Simulation summary

| compound | space group | system | functional | remark | result |
|---|---|---|---|---|---|
| Cu4CdSn3Bi4 | P-43m | - | MS-PBEl | - | calculated Eg 0.00 eV |
| Fe4Pt4Ni(100) | I4/mmm | t_film = 8.1 Å | r2SCAN | - | electron work function 4.64 eV |
| Zr4CoGa | P4/mcc | - | SG4 | - | calculated Eg 0.00 eV |
| MgCdO2(010) | Pmmn | t_film = 6.7 Å | PBEsol | - | valence band maximum below the vacuum level 5.08 eV |
| La3Ru2Zn9 | C2/m | Y_La defect (17-fold site), 1 out of 6 | PBEsol | - | electronic density of states near the Fermi level (within about 0.4 eV) 0.628 states/eV per atom |
| BaPtAl2(11-20) | R3m | t_film = 10.9 Å | HSE06 | doubtful: it includes the strain energy of another functional's geometry | surface energy 0.83 J/m² |
| Mo3ReS6Te2 | Pmm2 | - | r²SCAN+D3(BJ) | - | electronic density of states near the Fermi level (within about 0.4 eV) 0.245 states/eV per atom |
| Ga12Sn3Sb6TeS2 | Fmm2 | - | PBEsol | - | calculated Eg 0.00 eV |
| Sr2ScBiO6 | P2_1/c | Y_Sr defect, 1 out of 8 | r2SCAN | - | a-axis length 5.763 angstrom; b-axis length 5.865 angstrom; unit-cell edge length c 10.02 angstrom; ⟨dNN⟩ (dopant site, 8-fold coordination) 2.511 angstrom; per-atom volume change ΔV/V0 0.241 % |
| Mn2Fe2NiPd2 | I4mm | - | MACE-MPA-0 (machine-learned potential) | - | Debye temperature from elastic constants 340.3 K |
| beta-Co2As2O7(110) | C2/m | t_film = 9.9 Å | HISS | doubtful: the cells may differ in a second way, such as a distortion that only some of them made, so their differences needn't come from the stated change | valence band maximum below the vacuum level 8.84 eV |
| Zr4Mo4CN7 | Pm | neutral V_Mo defect (site 3 of 4), 32-site supercell | HSE12s | - | electronic density of states near the Fermi level (within about 0.4 eV) 0.264 states/eV per atom |
| CdHgZn2Se4 | Pmm2 | neutral Zn vacancy, 32-atom cell | r2SCAN | - | mean outward NN displacement Δr around the defect -0.102 angstrom; displacement d_max of the most displaced host atom 0.159 angstrom |
| MgScIrNi(110) | F-43m | t_film = 8.8 Å | HSE06 | - | calculated Eg 0.00 eV |
| Sr2Pd2In3 | C2/m | Cd_In defect (4-fold site), 1 out of 12 | vdW-DF2 | - | electronic density of states near the Fermi level (within about 0.4 eV) 0.521 states/eV per atom |
| HgZn2S3(110) | P2_1 | t_film = 7.6 Å | PBEsol | - | surface energy 0.35 J/m² |
| La6Al7 | R-3m | (10-11) surface, 14.9 Å film | r2SCAN | - | electronic density of states near the Fermi level (within about 0.2 eV) 0.799 states/eV per atom |
| Ni3Cu4(100) | C2/m | t_film = 8.2 Å | PBEsol | - | electronic density of states near the Fermi level (within about 0.2 eV) 1.026 states/eV per atom |
| RaSrBr4 | R-3m | Y substituting for Sr, 1 in 4 | r2SCAN | - | total magnetic moment per cell 0.995 Bohr magnetons; maximum site-projected spin moment 0.652 Bohr magnetons |
| Ga6AlP2As5 | Cm | Zn_Ga defect (site 6 of 6), 1 out of 12 | r2SCAN | - | energy of substitution 0.91 eV |
| La5Ru3Al2 | I2_13 | Mn_Ru defect, 1 out of 12 | PBEsol | doubtful | total magnetic moment per cell 0.057 Bohr magnetons; maximum site-projected spin moment 0.572 Bohr magnetons |
| NaSnGaF6 | P312 | neutral F_i defect, 27-site supercell | PBEsol | - | total magnetic moment per cell 1 Bohr magnetons; maximum site-projected spin moment 0.215 Bohr magnetons |
| CaV2O4 | I4_1/amd | Co_V defect, 1 out of 8 | PBEsol | doubtful: it relaxed to a cell whose proportions differ from the given one's by over 8% | electronic density of states near the Fermi level (within about 0.4 eV) 0.765 states/eV per atom; spin polarization P close to the Fermi level -17.72 %; total magnetic moment per cell 1.14 Bohr magnetons; maximum site-projected spin moment 2.213 Bohr magnetons |
| Cs2PdH2 | Pnnm | Pt_Pd defect, 1 out of 6 | r²SCAN0 | - | calculated largest Eg near the Fermi energy 3.365 eV; calculated energy separation between the highest filled and lowest empty states 3.365 eV |
| LaYAgAl | F-43m | - | MS-PBEl | - | electronic density of states near the Fermi level (within about 0.2 eV) 0.900 states/eV per atom; mean Fermi velocity ⟨vF⟩ 2.374 10⁵ m/s |
| CoNi5Al9 | R3 | - | PET-OMat-S (machine-learned potential) | - | ΔHf -0.59 eV atom⁻¹ |
| Hf3Co2Cu2Au | Ama2 | - | r²SCAN+rVV10 | - | electronic density of states near the Fermi level (within about 0.4 eV) 0.655 states/eV per atom |
| Li2SiGe3As6 | P1 | - | r2SCAN | - | ΔHf -0.22 eV atom⁻¹ |
| TiFePt2 | I4/mmm | - | r2SCAN | - | V/N 14.4 Å3/atom |
| Pt4SeS3O16 | Imm2 | - | r2SCAN | - | directional harmonic mean hole mass ⟨1/mh*⟩⁻¹ 2.889 m₀ |
| RhCo4 | P-6m2 | Fe_Co defect (site 1 of 5), 4.17% Fe-doped | PBEsol | - | electronic density of states near the Fermi level (within about 0.4 eV) 1.164 states/eV per atom; spin polarization P close to the Fermi level -25.08 %; total magnetic moment per cell 43 Bohr magnetons; maximum site-projected spin moment 2.531 Bohr magnetons |
| Mg3BN3 | P4/mmm | Pt_B defect, 1 out of 8 | PBEsol | - | total magnetic moment per cell 3 Bohr magnetons; maximum site-projected spin moment 0.513 Bohr magnetons |